DFT results

At the LDA level, antipolar orthorhombic (Pbca) ZrO2 with Er on 6.25% of the cation sites and compensating vacancies on 1.56% of the O sites (clamped to the polar phase's (111) plane at 0% biaxial strain, in its own lowest orientation, one quasi-random Zr30Er2O63 cell) (remark: not checked against measurements) shows a smallest pseudocubic lattice constant of 5.007 Å, an intermediate pseudocubic lattice constant of 5.061 Å and a longest pseudocubic lattice parameter of 5.216 Å.

According to r2SCAN+rVV10, antipolar Pbca-HfO2 with 12.5% of the host cations replaced by titanium (Hf28Ti4O64 SQS supercell, one configuration, matched to the polar phase's (111) plane at 0% biaxial strain, own lowest-energy orientation) (remark: not checked against measurements) has a smallest pseudocubic lattice constant of 4.958 Å, an intermediate pseudocubic lattice constant of 5.018 Å and a longest pseudocubic lattice parameter of 5.199 Å.

According to PBEsol, monoclinic P21/c HfO2 with 12.5% cation-site La doping and 3.12% of O sites vacant for charge compensation (Hf28La4O62 SQS supercell, one configuration, matched to the polar phase's (001) plane at +2% biaxial strain, own lowest-energy orientation) (remark: not checked against measurements) has a smallest pseudocubic lattice constant of 5.188 Å, an intermediate pseudocubic lattice constant of 5.193 Å and a longest pseudocubic lattice parameter of 5.366 Å.

At the LDA level, P42/nmc tetragonal HfO2 containing 3.12% yttrium and 3.12% vanadium on the metal sites (stress-free, Hf30YVO64 SQS supercell, one configuration) (remark: not checked against measurements; the tetragonal cell is distorted, and is tetragonal only on average) shows a smallest pseudocubic lattice constant of 5.017 Å, an intermediate pseudocubic lattice constant of 5.023 Å and a longest pseudocubic lattice parameter of 5.132 Å.

According to r2SCAN+rVV10, yttrium- and hydrogen-doped HfO2 in the nonpolar Pbcn o-phase (6.25% of cation sites and 3.12% of anion sites, respectively) (stress-free, Hf30Y2O62H2 SQS supercell, one configuration) (remark: not checked against measurements) has a smallest pseudocubic lattice constant of 4.944 Å, an intermediate pseudocubic lattice constant of 5.199 Å and a longest pseudocubic lattice parameter of 5.674 Å.

At the PBEsol level, the polar Pca2₁ phase of ZrO2 with 6.25 cat.% Mg and compensating vacancies on 3.12% of O sites (Zr30Mg2O62 SQS supercell, one configuration, matched to the polar phase's (001) plane at -2% biaxial strain, own lowest-energy orientation) (remark: not checked against measurements) shows a smallest pseudocubic lattice constant of 4.955 Å, an intermediate pseudocubic lattice constant of 5.123 Å and a longest pseudocubic lattice parameter of 5.263 Å.

According to PBEsol, centrosymmetric orthorhombic (Pbcn) HfO2 with Y dopants on 6.25% and W dopants on 3.12% of the metal sites (stress-free, Hf29Y2WO64 SQS supercell, one configuration) (remark: not checked against measurements) has a smallest pseudocubic lattice constant of 4.923 Å, an intermediate pseudocubic lattice constant of 5.211 Å and a longest pseudocubic lattice parameter of 5.725 Å.

According to r2SCAN, non-polar orthorhombic (Pbcn) Hf0.5Zr0.5O2 with Mg on 3.12% of the cation sites and Ta on 6.25% of the cation sites (stress-free, one quasi-random Zr15Hf14Ta2MgO64 cell) (remark: not checked against measurements) has a smallest pseudocubic lattice constant of 4.927 Å, an intermediate pseudocubic lattice constant of 5.216 Å and a longest pseudocubic lattice parameter of 5.724 Å.

According to r2SCAN+rVV10, nitrogen- and hydrogen-codoped monoclinic ZrO2, space group P21/c, with N on 1.56% and H on 1.56% of anion sites (relaxed lattice, Zr32O62NH simulation cell) (remark: not checked against measurements) has a smallest pseudocubic lattice constant of 5.136 Å, an intermediate pseudocubic lattice constant of 5.223 Å and a longest pseudocubic lattice parameter of 5.303 Å.

According to r2SCAN+rVV10, the polar Pca2₁ phase of HfO2 with 6.25 cat.% Sc and compensating vacancies on 1.56% of O sites (Hf30Sc2O63 SQS supercell, one configuration, matched to the polar phase's (001) plane at 0% biaxial strain, own lowest-energy orientation) (remark: not checked against measurements) has a smallest pseudocubic lattice constant of 5.019 Å, an intermediate pseudocubic lattice constant of 5.055 Å and a longest pseudocubic lattice parameter of 5.224 Å.

According to LDA, antipolar orthorhombic (Pbca) ZrO2 doped with 6.25 cat.% In, charge-compensated by oxygen vacancies on 1.56% of the O sites (Zr30In2O63 SQS supercell, one configuration, matched to the polar phase's (111) plane at +2% biaxial strain, own lowest-energy orientation) (remark: not checked against measurements) has a smallest pseudocubic lattice constant of 5.044 Å, an intermediate pseudocubic lattice constant of 5.096 Å and a longest pseudocubic lattice parameter of 5.245 Å.

At the r2SCAN level, the polar o-phase of ZrO2 (Pca2₁) (coherent with the (011) plane of the polar phase at -1% biaxial strain, in its own most stable orientation) (remark: not checked against measurements) shows a smallest pseudocubic lattice constant of 5.073 Å, an intermediate pseudocubic lattice constant of 5.090 Å and a longest pseudocubic lattice parameter of 5.233 Å.

At the r2SCAN+rVV10 level, non-polar orthorhombic (Pbcn) HfO2 with Ba on 3.12% of the cation sites and Mo on 3.12% of the cation sites (stress-free, one quasi-random Hf30BaMoO64 cell) (remark: not checked against measurements) shows a smallest pseudocubic lattice constant of 4.927 Å, an intermediate pseudocubic lattice constant of 5.207 Å and a longest pseudocubic lattice parameter of 5.705 Å.

At the LDA level, tetragonal (P42/nmc) Hf0.5Zr0.5O2 with Sr on 6.25% of the cation sites and compensating vacancies on 3.12% of the O sites (clamped to the polar phase's (001) plane at +2% biaxial strain, in its own lowest orientation, one quasi-random Hf15Zr15Sr2O62 cell) (remark: not checked against measurements; the tetragonal cell is distorted, and is tetragonal only on average) shows a smallest pseudocubic lattice constant of 4.997 Å, an intermediate pseudocubic lattice constant of 5.102 Å and a longest pseudocubic lattice parameter of 5.324 Å.

At the r2SCAN level, Pbca-Hf0.5Zr0.5O2 (antipolar orthorhombic polymorph) (Hf16Zr16O64 SQS supercell, one configuration, matched to the polar phase's (011) plane at +3% biaxial strain, own lowest-energy orientation) (remark: not checked against measurements) shows a smallest pseudocubic lattice constant of 5.032 Å, an intermediate pseudocubic lattice constant of 5.109 Å and a longest pseudocubic lattice parameter of 5.425 Å.

At the LDA level, Ga-doped tetragonal (P42/nmc) Hf0.25Zr0.75O2 with Ga on 12.5% of cation sites and compensating vacancies on 3.12% of O sites (stress-free, Zr21Hf7Ga4O62 SQS supercell, one configuration) (remark: not checked against measurements; the tetragonal cell is distorted, and is tetragonal only on average) shows a smallest pseudocubic lattice constant of 5.009 Å, an intermediate pseudocubic lattice constant of 5.034 Å and a longest pseudocubic lattice parameter of 5.091 Å.

According to PBEsol, the polar Pca2₁ phase of ZrO2 with 6.25 cat.% Ga and compensating vacancies on 1.56% of O sites (Zr30Ga2O63 SQS supercell, one configuration, matched to the polar phase's (111) plane at 0% biaxial strain, own lowest-energy orientation) (remark: not checked against measurements) has a smallest pseudocubic lattice constant of 5.039 Å, an intermediate pseudocubic lattice constant of 5.060 Å and a longest pseudocubic lattice parameter of 5.250 Å.

At the PBEsol level, tetragonal (P42/nmc) Hf0.5Zr0.5O2 doped with Mg on 3.12% of the cation sites, with compensating vacancies on 1.56% and uncompensated vacancies on 1.56% of the O sites (stress-free, Zr16Hf15MgO62 SQS supercell, one configuration) (remark: not checked against measurements) shows a smallest pseudocubic lattice constant of 5.056 Å, an intermediate pseudocubic lattice constant of 5.061 Å and a longest pseudocubic lattice parameter of 5.155 Å.

At the r2SCAN level, antipolar orthorhombic (Pbca) Hf0.5Zr0.5O2 with Ce on 12.5% of the cation sites (clamped to the polar phase's (111) plane at +2% biaxial strain, in its own lowest orientation, one quasi-random Hf14Zr14Ce4O64 cell) (remark: not checked against measurements) shows a smallest pseudocubic lattice constant of 5.141 Å, an intermediate pseudocubic lattice constant of 5.175 Å and a longest pseudocubic lattice parameter of 5.332 Å.

At the r2SCAN+rVV10 level, HfO2 + 9.38 at.% Ga + 9.38 at.% V (cation basis), orthorhombic Pbca, antipolar (stress-free, Hf26Ga3V3O64 SQS supercell, one configuration) (remark: not checked against measurements) shows a smallest pseudocubic lattice constant of 4.941 Å, an intermediate pseudocubic lattice constant of 5.011 Å and a longest pseudocubic lattice parameter of 5.174 Å.

At the LDA level, P42/nmc tetragonal HfO2 containing 12.5% yttrium and 6.25% molybdenum on the metal sites (stress-free, Hf26Y4Mo2O64 SQS supercell, one configuration) (remark: not checked against measurements; the tetragonal cell is distorted, and is tetragonal only on average) shows a smallest pseudocubic lattice constant of 5.038 Å, an intermediate pseudocubic lattice constant of 5.062 Å and a longest pseudocubic lattice parameter of 5.127 Å.

At the PBEsol level, antipolar orthorhombic (Pbca) HfO2 doped with 6.25 cat.% Gd, charge-compensated by oxygen vacancies on 1.56% of the O sites (Hf30Gd2O63 SQS supercell, one configuration, matched to the polar phase's (001) plane at -3% biaxial strain, own lowest-energy orientation) (remark: not checked against measurements) shows a smallest pseudocubic lattice constant of 4.885 Å, an intermediate pseudocubic lattice constant of 5.090 Å and a longest pseudocubic lattice parameter of 5.291 Å.

At the PBEsol level, antipolar orthorhombic (Pbca) ZrO2 with uncompensated vacancies on 1.56% of the O sites (clamped to the polar phase's (111) plane at +2% biaxial strain, in its own lowest orientation, Zr32O63 cell) (remark: not checked against measurements) shows a smallest pseudocubic lattice constant of 5.077 Å, an intermediate pseudocubic lattice constant of 5.098 Å and a longest pseudocubic lattice parameter of 5.293 Å.

At the PBEsol level, (Sc, V) co-doped monoclinic HfO2 (P21/c) with 6.25% Sc and 6.25% V on the cation sites (stress-free, Hf28Sc2V2O64 SQS supercell, one configuration) (remark: not checked against measurements) shows a smallest pseudocubic lattice constant of 5.066 Å, an intermediate pseudocubic lattice constant of 5.151 Å and a longest pseudocubic lattice parameter of 5.266 Å.